DFT results

Compound, System, Theory, Remark, Result
gas-phase DEA channel MnCl(CO)2 + e⁻ → MnCl(CO)⁻ + CO, -, ωB97M-V//ωB97X-D3(BJ), not checked against measurements; spin-contaminated, thermochemical threshold energy at 0 K -0.49 eV
Mo(110) slab with a p(2×1) array of O adatoms in threefold-coordinated hollows (½ monolayer), "Al atom (in C4H10AlO; bonded to O and C, and to 2 O of the surface) of reacted AlMe2(OiPr) (split into C4H10AlO (on Mo and O) and CH3 (on Mo)), at a coverage of 0.89/nm²", r2SCAN+rVV10, other products may be lower, bond length Al-O 1.79 Å; bond length Al-C 1.93 Å; shortest bond length Al-O (to the surface) 1.81 Å; longest bond length Al-O (to the surface) 1.82 Å; height above the adsorbate-free surface's top heavy atom 1.4 Å
SiH3I on the Si/Ti-terminated C54 TiSi2(131) surface (a < b < c setting), -, optB88-vdW//rev-vdW-DF2, "the same calculation in rev-vdW-DF2 missed its lab check; some starts fell apart, so it may be short-lived", "adsorption energy (negative if bound) -1.70 eV; formation energy (against SiH4(g), HI(g) and H2(g)) -2.37 eV"
"dehydrated surface of amorphous SiO2 bearing strained, exposed Si centers and 1.4 free OH groups per square nanometer", "reaction Si3H8 → SiH(SiH3)2* + H* (opening one of the surface's Si-O bonds), 1.45 nm² periodic slab model", r2SCAN+rVV10, this method missed its lab check on barriers; one patch of a glass that a learned potential made; the slab has a lower form, activation barrier (from the adsorbed state) 0.46 eV; transition-state energy (relative to the separated reactants) -0.12 eV